Li2ZnF4 (space group Imma) by HSEsol → calculated direct band gap 7.46 eV, ρ 3.63 g/cc, signed distance to the hull of all other phases (positive above) 9 meV atom⁻¹
ordered Mg0.5Cd0.5Se (space group I-42d), (110) surface by r2SCAN → E_vac − E_VBM 6.31 eV